Cd3ZnS2Se2 (space group Cmm2), As substituting for Se, 1 in 8 by HSE (remark: doubtful: it includes the strain energy of another functional's geometry) -> substitution energy 2.62 eV
TaRuCu (space group I4mm), Mn substituting for Ru, 1 in 9 by MACE-MPA-0 (machine-learned potential) -> substitution energy 0.68 eV
Cs2PbCrCl6 (space group I4/m, #87), Ag on the Pb site, 1/4 substitution by GGA-PBEsol -> substitution energy 0.66 eV
Al7P6As (space group Imm2), Mg substituting for Al (site 1 of 4), 1 in 14 by DFT-LDA (remark: doubtful: it includes the strain energy of another functional's geometry) -> substitution energy 1.22 eV
Zr3Ta4C7 (space group C2/m), Ti substituting for Zr (site 1 of 2), 1 in 9 by PET-OMAD-S (machine-learned potential) -> substitution energy 0.29 eV
Nb5Se4 (space group I4/m, #87), W on the Nb site (12-fold site), 1/15 substitution by HSE -> substitution energy 1.37 eV
Y3Pd12In (space group P4/mmm), Ta substituting for Y (site 2 of 2), 1 in 6 by r2SCAN+SOC (remark: doubtful: it includes the strain energy of another functional's geometry) -> substitution energy 1.10 eV
BaHf3N4 (space group P63/mmc), Bi substituting for Hf (site 2 of 2), 1 in 18 by r²SCAN (remark: doubtful) -> substitution energy 6.48 eV
Sr3SiO5 (space group P4/ncc, #130), Se on the O site (5-fold site), 1/20 substitution by r²SCAN -> substitution energy 3.17 eV
Hg5ZnS3Se3 (space group P3m1, #156), P on the S site (site 3 of 3), 1/9 substitution by vdW-DF (remark: doubtful: it includes the strain energy of another functional's geometry) -> substitution energy 1.70 eV
YSc2Al (space group P4mm), Pb substituting for Al, 1 in 8 by GGA-PBEsol -> substitution energy -0.03 eV
SnPt3Se8 (space group C2/m, #12), Ga on the Pt site (site 1 of 2), 1/6 substitution by r2SCAN+D3(BJ) -> substitution energy 0.13 eV